Simulation summary

## the gas-phase dissociative ionization e⁻ + NBr → N⁺ + Br + 2 e⁻
r2SCAN-D4//ωB97X-D3(BJ) results
remark: not checked against measurements
thermochemical threshold energy at 0 K: 17.22 eV

## polar dissociation of an isolated Ti(O)H2 molecule to Ti(O)H⁺ and H⁻ by electron impact
PBE0-D3(BJ)//ωB97X-D3(BJ) results
remark: not checked against measurements
thermochemical threshold energy at 0 K: 9.66 eV

## gas-phase dissociative electron attachment e⁻ + GeMe2(OH)2 → GeMe2(OH) + OH⁻
ωB97M-V//ωB97X-D3(BJ) results
remark: not checked against measurements
thermochemical threshold energy at 0 K: 2.88 eV

## the gas-phase dissociative ionization e⁻ + BCpCl2 → BCpCl + Cl⁺ + 2 e⁻
r2SCAN-D4//ωB97X-D3(BJ) results
remark: not checked against measurements
thermochemical threshold energy at 0 K: 17.83 eV

## the gas-phase dissociative electron attachment e⁻ + IrF(CO)3 → IrF(CO)2⁻ + CO
ωB97M-V//ωB97X-D3(BJ) results
remark: not checked against measurements
thermochemical threshold energy at 0 K: -0.39 eV

## polar dissociation of an isolated InCl(NH3) molecule to In(NH3)⁺ and Cl⁻ by electron impact
ωB97M-V//ωB97X-D3(BJ) results
remark: not checked against measurements
thermochemical threshold energy at 0 K: 5.91 eV

## the gas-phase dissociative ionization e⁻ + MnCl(CO) → MnCl⁺ + CO + 2 e⁻
PBE0-D3(BJ)//ωB97X-D3(BJ) results
remark: not checked against measurements
thermochemical threshold energy at 0 K: 8.61 eV

## gas-phase ion-pair formation e⁻ + InMe2(nBu) → InMe(nBu)⁺ + CH3⁻ + e⁻
r2SCAN-D4//ωB97X-D3(BJ) results
remark: not checked against measurements
thermochemical threshold energy at 0 K: 8.12 eV

## gas-phase dissociative ionization e⁻ + AlMe(NH3) → Al(NH3) + CH3⁺ + 2 e⁻
B2GP-PLYP-D3(BJ)//ωB97X-D3(BJ) results
remark: not checked against measurements; a structure keeps a stray imaginary mode
thermochemical threshold energy at 0 K: 12.67 eV

## gas-phase dissociative electron attachment e⁻ + ZnMeF → ZnF + CH3⁻
B2GP-PLYP-D3(BJ)//ωB97X-D3(BJ) results
remark: not checked against measurements
thermochemical threshold energy at 0 K: 3.23 eV

## gas-phase dissociative ionization e⁻ + MoOCl(OMe) → MoOCl + OCH3⁺ (rearranged) + 2 e⁻
PBE0-D3(BJ)//ωB97X-D3(BJ) results
remark: not checked against measurements
thermochemical threshold energy at 0 K: 11.32 eV

## the gas-phase dissociative ionization e⁻ + ScCl3(PH3) → ScCl2(PH3) + Cl⁺ + 2 e⁻
CCSD(T)//ωB97X-D3(BJ) results
remark: not checked against measurements
thermochemical threshold energy at 0 K: 18.41 eV

## dissociative electron attachment to gas-phase BH(NH2) producing BH⁻ and NH2
CCSD(T)//ωB97X-D3(BJ) results
remark: not checked against measurements
thermochemical threshold energy at 0 K: 4.79 eV

## gas-phase DI process e⁻ + Si(OH)3 → 2e⁻ + Si(OH)2⁺ + OH
CCSD(T)//ωB97X-D3(BJ) results
remark: not checked against measurements
thermochemical threshold energy at 0 K: 12.53 eV

## free-electron attachment to gas-phase Ga(PH3) producing the atomic gallium anion and neutral PH3
ωB97M-V//ωB97X-D3(BJ) results
remark: not checked against measurements; an atom's spin-orbit lowering may be too small
thermochemical threshold energy at 0 K: -0.04 eV

## gas-phase ion-pair formation e⁻ + GaMe2(iPr) → GaMe2⁺ + iPr⁻ + e⁻
r2SCAN-D4//ωB97X-D3(BJ) results
remark: not checked against measurements
thermochemical threshold energy at 0 K: 8.96 eV

## e + InH2F → H + InHF+ + 2e (dissociative ionization, gas phase)
CCSD(T)//ωB97X-D3(BJ) results
remark: not checked against measurements
thermochemical threshold energy at 0 K: 10.63 eV

## electron-induced breakup of a free B(CO) molecule into atomic boron, the CO⁺ cation and 2 outgoing electrons
ωB97M-V//ωB97X-D3(BJ) results
remark: not checked against measurements; unsure, as CCSD(T) disagrees
thermochemical threshold energy at 0 K: 15.15 eV

## gas-phase dissociative electron attachment e⁻ + YH(NHMe)2 → Y(NHMe)2 + H⁻
PBE0-D3(BJ)//ωB97X-D3(BJ) results
remark: not checked against measurements
thermochemical threshold energy at 0 K: 2.30 eV

## reaction CH2FCF3(g) + e⁻ → CF3(g) + CH2F⁻(g), parent molecule: 1,1,1,2-tetrafluoroethane
PBE0-D3(BJ)//ωB97X-D3(BJ) results
remark: not checked against measurements
thermochemical threshold energy at 0 K: 3.95 eV

## gas-phase dissociative electron attachment e⁻ + GaMe2(CH2tBu) → GaMe2 + CH2tBu⁻
PBE0-D3(BJ)//ωB97X-D3(BJ) results
remark: not checked against measurements
thermochemical threshold energy at 0 K: 3.03 eV

## gas-phase dissociative electron attachment e⁻ + HfCp2F2 → HfCpF2 + Cp⁻
ωB97M-V//ωB97X-D3(BJ) results
remark: not checked against measurements
thermochemical threshold energy at 0 K: 2.27 eV

## gas-phase dissociative ionization e⁻ + RuCpCl(CO)2 → RuCp(CO)2 + Cl⁺ + 2 e⁻
PBE0-D3(BJ)//ωB97X-D3(BJ) results
remark: not checked against measurements
thermochemical threshold energy at 0 K: 16.26 eV

## gas-phase dissociative electron attachment e⁻ + GaCl(NEt2) → GaCl⁻ + NEt2
B2GP-PLYP-D3(BJ)//ωB97X-D3(BJ) results
remark: not checked against measurements
thermochemical threshold energy at 0 K: 0.76 eV